- amorphous InGaZnO4 with a low mass density of 5.53 g cm⁻³, Zn atom (bonded to 5 O; to 4 O without the defect; 2.89 Å from the defect) at interstitial H (charge +1; as a hydroxyl; nearest metals Zn at 2.5 Å, In at 2.6 Å, Zn at 2.6 Å, Ga at 2.7 Å and Zn at 2.9 Å): LAK on r²SCAN geometries (remark: such values missed their lab check; a learned potential made the glass; the structure isn't a minimum in HSE06; includes a lasting rearrangement of the glass; the sign means little, as η is near 1) quadrupole coupling C_Q of ⁶⁷Zn -19.9 MHz